zinc blende Ge0.5Si0.5 in F-43m, Hf_Si defect, ordered model, neutral | r2SCAN + T-matrix (remark: not checked against measurements; the real, disordered material conducts heat much less well) | phonon-scattering resonance frequency f_res 1.7 THz
gallium mononitride (GaN), O_i defect, neutral | HSE06 (partly with r2SCAN force constants) + T-matrix (remark: not checked against measurements) | phonon-scattering resonance frequency f_res 2.4 THz
diamond cubic Si in Fd-3m, Sc on Si's site, charge +1, Sc relaxed off the site | HSE06 (partly with r2SCAN force constants) + T-matrix (remark: not checked against measurements; rough, as its electronic state depends on the k-points; rough, as it relaxed to another structure than r2SCAN's; that move may be an artifact of one k-point; rough, as its distortion may be an artifact of one k-point) | phonon-scattering resonance frequency f_res 2.0 THz
4H-carborundum, Zn_C defect, 4H polytype, hexagonal (h) C site, neutral, 2 unpaired electrons | r2SCAN + T-matrix (remark: not checked against measurements; leaves out scattering by the defect's spin or reorientation) | phonon-scattering resonance frequency f_res 3.9 THz
argutite (germanium(IV) oxide), Sn_Ge defect, neutral | HSE06 (partly with r2SCAN force constants) + T-matrix (remark: not checked against measurements) | phonon-scattering resonance frequency f_res 3.9 THz
MgO in Fm-3m, As on O's site, charge +1, 2 unpaired electrons | HSE06 (partly with r2SCAN force constants) + T-matrix (remark: not checked against measurements; the defect's scattering is probably a little low; a weak resonance can come from the cell's size; leaves out scattering by the defect's spin or reorientation) | phonon-scattering resonance frequency f_res 3.7 THz
gallium monoarsenide (GaAs), K_Ga defect, charge -2, K relaxed off the site | PBEsol (partly with r2SCAN force constants) + T-matrix (remark: not checked against measurements; the defect's scattering is probably a little low; a weak resonance can come from the cell's size; from a small supercell, whose images affect the defect strongly; rough, as an atom is too loosely held to be harmonic) | phonon-scattering resonance frequency f_res 1.0 THz
cubic BAs in F-43m, Ni on B's site, charge -1, 2 unpaired electrons | r2SCAN + T-matrix (remark: not checked against measurements; leaves out scattering by the defect's spin or reorientation) | phonon-scattering resonance frequency f_res 1.8 THz
zinc blende boron monophosphide, W_B defect, charge -1 | PBEsol (partly with r2SCAN force constants) + T-matrix (remark: not checked against measurements; from a small supercell, whose images affect the defect strongly) | phonon-scattering resonance frequency f_res 2.9 THz
cubic diamond (carbon), Cl_i defect, charge +1 | r2SCAN + T-matrix (remark: not checked against measurements) | phonon-scattering resonance frequency f_res 5.6 THz
β-trisilicon tetranitride, vanadium substituting for silicon, charge -1, 2 unpaired electrons | r2SCAN + T-matrix (remark: not checked against measurements; the defect's scattering is probably a little low; a weak resonance can come from the cell's size; leaves out scattering by the defect's spin or reorientation; this method makes the pure crystal's conductivity far too high) | phonon-scattering resonance frequency f_res 4.8 THz
rhombohedral IGZO (ZnInGaO4) in R3m, Zr_In defect, ordered model, charge +1 | HSE06 (partly with r2SCAN force constants) + T-matrix (remark: not checked against measurements; the defect's scattering is probably a little low; a weak resonance can come from the cell's size; the change in the bonds probably reaches beyond the atoms calculated; the real, disordered material conducts heat much less well) | phonon-scattering resonance frequency f_res 1.7 THz
corundum (aluminum(III) oxide), Zr_Al defect, charge +1 | HSE06 (partly with r2SCAN force constants) + T-matrix (remark: not checked against measurements; the defect's scattering is probably a little low; a weak resonance can come from the cell's size) | phonon-scattering resonance frequency f_res 4.3 THz
indium monophosphide (InP), Sb_P defect, neutral | r2SCAN + T-matrix (remark: not checked against measurements) | phonon-scattering resonance frequency f_res 1.5 THz
gallium monophosphide (GaP), La_Ga defect, neutral | PBEsol (partly with r2SCAN force constants) + T-matrix (remark: not checked against measurements; from a small supercell, whose images affect the defect strongly; rough, as an atom is too loosely held to be harmonic) | phonon-scattering resonance frequency f_res 0.91 THz
germanium (Ge), Si_Ge defect, neutral | PBEsol (partly with r2SCAN force constants) + T-matrix (remark: not checked against measurements; the host's gap nearly or wholly closes in this functional) | phonon-scattering resonance frequency f_res 3.3 THz